DFT results

Zn3Zr(110) surface (Pm-3m, cubic) was studied in r²SCAN, where its vacuum work function equals 4.0 eV.
Within r²SCAN, the (010) surface of WCoSi (Ama2) (no spin) is found to have a vacuum work function of 4.8 eV.
O4Ti5(001) surface (I4/m, tetragonal) was studied in r²SCAN, where its vacuum work function equals 2.5 eV.
Au4CsCu(110) surface (Cmmm, orthorhombic) was studied in r²SCAN, where its vacuum work function equals 2.6 eV.